Calculated properties

the gas-phase ion-pair formation e⁻ + AlMe2(NMe2) → AlMe(NMe2)⁺ + CH3⁻ + e⁻ by ωB97M-V//ωB97X-D3(BJ) (remark: not checked against measurements) -> thermodynamic threshold energy at 0 K 9.75 eV
a 3-atom Bi cluster on bare α-Al2O3(0001), lowest flat-lying form by r²SCAN+rVV10 (remark: the flat form isn't level) -> closest Bi···Bi contact within the cluster 2.93 Å, distance to the nearest surface O atom 2.41 Å, Q_Bader of the cluster 0.09 e, net spin magnetization of the cluster by Hirshfeld partitioning 0.8 μB, cluster–support adhesion energy, E_adh (gas-phase cluster fixed in the adsorbed geometry as reference, positive for binding) 2.02 eV